Simulation summary

r2SCAN predicts that TiNb2Si6 [No. 21] has a shear modulus of 145 GPa and a Young's modulus of 340 GPa. r2SCAN gives SnVO4 [I41md] a shear modulus of 96 GPa and a Young's modulus of 250 GPa. r2SCAN gives Y6Bi17FeO36 [No. 1] a shear modulus of 27 GPa and a Young's modulus of 71 GPa. r²SCAN+U predicts that Ca3ZnV4(PO4)8 [No. 12] has a shear modulus of 55 GPa and a Young's modulus of 135 GPa. r2SCAN predicts that LiNbO3-type ZnTiO3 has a shear modulus of 79 GPa and a Young's modulus of 208 GPa. r2SCAN predicts that Lu8Ge3VO20 [No. 1] has a shear modulus of 54 GPa and a Young's modulus of 132 GPa. r2SCAN predicts that Pd2PtCu [No. 65] has a shear modulus of 70 GPa and a Young's modulus of 188 GPa. r²SCAN+rVV10 gives Sr3GaP3 [No. 64] a shear modulus of 30 GPa and a Young's modulus of 75 GPa. r2SCAN gives NdOs2GeC [No. 63] a shear modulus of 84 GPa and a Young's modulus of 220 GPa. r2SCAN gives Gd2Ru2In [No. 71] a shear modulus of 33 GPa and a Young's modulus of 91 GPa. r2SCAN predicts that SrRhAl4Si2 [P4/mmm] has a shear modulus of 59 GPa and a Young's modulus of 148 GPa. r2SCAN predicts that W3Fe3C [Fd-3m] has a shear modulus of 132 GPa and a Young's modulus of 336 GPa.